Calculated properties

- BeZnTe2 [Pna21], (010) surface, 4.1 Å film: PBEsol+U electron affinity 3.15 eV
- BaSbSe2F [P2_1/c, no. 14], sheet, 2 monolayers: HSE12+SOC electron affinity 4.08 eV
- scandium niobate (ScNbO4) [C2/m, no. 12], (100) face, thickness t = 12.3 Å: r²SCAN+D3(BJ) electron affinity 4.40 eV
- Sn2PtS6 [R-3, no. 148], sheet, 2 monolayers: r²SCAN+D3(BJ) electron affinity 4.73 eV
- Ca4N2BrI [R-3m, no. 166], (11-20) face, thickness t = 7.4 Å: rev-vdW-DF2 electron affinity 2.42 eV
- TiSnPtS6 [R3], sheet, 3 layers: HSEsol (remark: doubtful: the cells may differ in a second way, such as a distortion that only some of them made, so their differences needn't come from the stated change) electron affinity 5.43 eV
- LiBaBi [P63/mmc], (11-20) surface, 12.4 Å film: hybrid DFT (HSE06) electron affinity 2.74 eV
- AgGeSiP3 [Cm], (010) surface, 7.5 Å film: hybrid DFT (HSE06) electron affinity 4.94 eV
- thiodithiazyl dichloride (N2S3Cl2), arsenic at the sulfur position (site 3 of 3) in a sheet, 1/15 substitution: r²SCAN+D4 (remark: doubtful) electron affinity 4.83 eV
- rhombohedral neodymium oxyfluoride, (0001) face, thickness t = 19.5 Å: DFT (PBEsol) (remark: doubtful: the run may have ended in a false, metastable or unconverged electronic or spin state) electron affinity 3.83 eV
- KHBr2 [P63/mmc], (11-20) surface, 5.1 Å film: hybrid DFT (HSE06) electron affinity 1.83 eV
- CsCrVCl6 [P312], (11-20) surface, 12.4 Å film: DFT (PBEsol) electron affinity 4.63 eV
- Li2TlCl3, (010) film, ~8 Å thick, indexed on the ordered crystal's axes, outermost Tl replaced by In: hybrid DFT (HSE06) electron affinity 2.71 eV
- Pt5Se9Te [Cm], sheet, 1 layer: DFT (LDA) (remark: doubtful) electron affinity 4.59 eV
- HfSeTe [F-43m, no. 216], (100) face, thickness t = 9.7 Å: HISS electron affinity 4.92 eV
- Pb2SeTe [Pmn2_1, no. 31], (100) face, thickness t = 4.5 Å: TM electron affinity 3.41 eV
- HfTeH2 [R3m, no. 160], (11-20) face, thickness t = 10.6 Å: DFT (LDA) electron affinity 4.04 eV
- molybdenum ditelluride (MoTe2), sheet: N12-SX electron affinity 3.52 eV
- InAl2NP2 [Imm2, no. 44], (100) face, thickness t = 7.5 Å: DFT (LDA) electron affinity 4.23 eV
- Sn2PtSe6 [P-31m, no. 162], sheet, 4 monolayers: optB88-vdW electron affinity 4.88 eV
- Cs2KRhCl6 [Fm-3m], (110) surface, 11.2 Å film: SG4 electron affinity 3.90 eV
- KMgSbCl6 [P312, no. 149], (11-20) face, thickness t = 13.4 Å: DFT (r2SCAN) electron affinity 3.39 eV
- Ca2Cu2AsSb [P-6m2, no. 187], (11-20) face, thickness t = 4.3 Å: DFT (r2SCAN) electron affinity 2.95 eV
- La3NOS2 [C2/m, no. 12], (100) face, thickness t = 7.8 Å: DFT (r2SCAN) electron affinity 2.23 eV
- PbSn2Se2Te [P3m1, no. 156], (11-20) face, thickness t = 8.6 Å: MS-B86bl electron affinity 3.51 eV
- WMoS2Se2 [Pmc2_1, no. 26], sheet, 2 monolayers: DFT (LDA) electron affinity 4.26 eV
- caesium hexafluorobromate (CsBrF6) [R-3m, no. 166], (11-20) face, thickness t = 5.8 Å: DFT (PBEsol) electron affinity 4.20 eV
- Zn5Se2Te3 [Imm2, no. 44], (100) face, thickness t = 6.3 Å: hybrid DFT (HSE06) electron affinity 3.30 eV
- ScSiSe3, sheet: DFT (r2SCAN) electron affinity 4.87 eV
- SrSn2Te3 [Immm, no. 71], (010) face, thickness t = 9.6 Å: DFT (r2SCAN) electron affinity 3.40 eV
- SrTiO3 [P21/m], (010) surface, 5.8 Å film: WC electron affinity 1.06 eV; vs experiment: SrTiO3 (Pm-3m): electron affinity = 3.9 eV
- SrMg2F6 [P-31m, no. 162], (11-20) face, thickness t = 10.5 Å: HSE12 electron affinity 1.58 eV